{"formula": "Cr3Si", "sg": "Pm-3n", "case": "Nb substituting for Cr, 1 in 24", "xc": "MACE-MPA-0 (machine-learned potential)", "substitution energy E_sub [eV]": 0.53}
{"formula": "Ga₄Pd₃PtCa₂", "sg": "C222", "case": "cadmium on the gallium site (site 2 of 3), 1-in-12 replacement", "xc": "HSE06", "substitution energy E_sub [eV]": 0.50}